* orthorhombic Au1 In2 Pd5 [Pbam, No. 55]: DFT-r2SCAN electrons per atom (filled shells, In 5p) 1.9, band centre from the Fermi level (filled shells, In 5p) -3.77 eV